| Crystal | Symmetry | System | Theory | Result |
|---|---|---|---|---|
| SrMg8Pd4 | I4/mmm | - | r2SCAN | hyperbolic bandwidth 0.00 eV; average imaginary part of the interband relative permittivity (800–2500 nm) 38 |
| LaTiNbO6 | Pna2_1 | - | r2SCAN | cell volume per atom 12.6 Å³ per atom |
| Ca2Pt4ZnSb3 | P-4m2 | - | r2SCAN | size of the Zn NMR quadrupolar coupling CQ 4.80 MHz; highest Zn NQR frequency 1.44 MHz |
| KRhGeO4 | Imma | - | r2SCAN | cell volume per atom 12.3 Å³ per atom |
| WPtAu | P4/nmm | - | r2SCAN | enthalpy of formation -0.12 eV per atom |
| ordered Pd3In0.75Ga0.25 | P4/mmm | - | r2SCAN | DOS at the Fermi level 0.73 per eV per atom |
| CrAl10 | Fd-3m | - | r2SCAN | m(Cr) 1.36 μ_B |
| EuAuCd | Pnma | - | r2SCAN | density of states at the Fermi energy including spin-orbit interaction 0.87 per eV per atom |
| Cr2CN | Pmm2 | - | r2SCAN | cell volume per atom 8.1 Å³ per atom |
| Y4PdAl3 | P4/mmm | - | r2SCAN | G 35.2 GPa; modulus of elasticity in tension 90.8 GPa; Poisson ratio 0.29; ρ 4.92 g/cm^3; bulk modulus of elasticity 71.8 GPa; universal anisotropy 1.5 |
| CaPt4P6 | C2/c | - | r2SCAN | energy offset between the first and second valence bands 0.22 eV |
| HfTi2 | P6/mmm | - | r2SCAN | density of states at the Fermi energy including spin-orbit interaction 0.57 per eV per atom; cohesion energy calculated with SO coupling 5.13 eV per atom |
| Bi2MnGaO6 | P1 | - | r2SCAN+U | m(Mn) 3.33 μ_B |
| KNiPO4 | Pna2_1 | - | r2SCAN+U | average Bader volume of K 19.8 Å^3; average Bader volume of Ni 10.8 Å^3; average Bader volume of P 2.9 Å^3; average Bader volume of O 16.1 Å^3 |
| KBa4Sb3O | I4/mcm | 121Sb Mössbauer spectrum | r2SCAN+rVV10 | average Mössbauer isomer shift (IS) referenced to InSb 0.82 mm/s |
| Mg2Ag5In2 | Amm2 | - | r2SCAN | occupation n_4d per Ag atom 9.8; normalized first moment of the occupied Ag 4d projected density of states about EF -5.54 eV; occupation n_5s per In atom 1.4; normalized first moment of the occupied In 5s projected density of states about EF -6.32 eV; occupation n_5p per In atom 3.2; normalized first moment of the occupied In 5p projected density of states about EF -3.12 eV |